{"formula": "gaseous SbF2⁻", "case": "singlet, anion of: antimony difluoride", "xc": "ωB97X-D3(BJ)", "center–ligand internuclear distance R(Sb–F) [Å]": 1.989, "F–Sb–F valence angle [°]": 94}